Computed values

compound & system & theory & remark & solute-to-nearest-Si distance for the Ni solute [Å] & solute-to-nearest-Ti distance for the Ni solute [Å] & Bader charge of solute Ni [e] & site volume of the Ni solute from Voronoi tessellation [Å3] \\
\hline
Ni replacing Si at the bilayer graphene/C54 TiSi2(001) coincidence interface & most stable site, one solute atom per 0.59 nm², matched at 1:4 surface cells, rotated by 0.1°, graphene strained by -2.8% and -3.4%, with a the shortest axis and c the longest & r2SCAN+rVV10 & an idealized interface, with no sites tried inside the graphene & 2.25 & 2.78 & -0.63 & 15.0 \\